Calculated properties

At the r²SCAN+rVV10 level, NaTlAgMgSbSe4 (space group R3m) shows a magnetic moment of 0.00 μB/atom. According to r²SCAN+rVV10, the La2O(CO3)2(100) surface (space group P4_2/m) has a surface energy of 0.26 J/m2. According to r2SCAN, Rb2Hf4Zr2C3O6 (space group P2_1/c) has a bulk modulus of 111 GPa. According to r²SCAN+rVV10, CaPbS2 (space group I4_1/amd) has a formation energy of -1.56 eV/atom. At the r²SCAN+rVV10 level, a neutral missing Te atom in NaLiSr4BiAsTe2 (space group Pmmn) shows a change of the net moment by a vacancy of 0.00 μB. According to HSE06, La3Mg2Be4P3N12 (space group C2) has a magnetic moment of 0.00 μB/atom. According to r2SCAN, Ni6IrIn (space group Fm-3m) has a shear modulus of 96 GPa and a Young's modulus of 249 GPa. At the r²SCAN+rVV10 level, InGa7O11F2 (space group C2/m) shows a calculated band gap of 2.86 eV. At the r2SCAN level, CuF3 (space group Fd-3m) shows a magnetic moment of 0.00 μB/atom. According to r²SCAN+rVV10, K3TlSnO2F4 (space group Aea2) has a shear modulus of 17 GPa and a Young's modulus of 46 GPa. At the HSE06 level, Al3VO6 (space group R3) shows a calculated least direct gap of 3.42 eV. At the r2SCAN level, NaCa3SiS3 (space group P-42m) shows a density of 2.39 g/cm³, an energy above competing phases of 63 meV/atom and a cohesive energy of 4.41 eV/atom.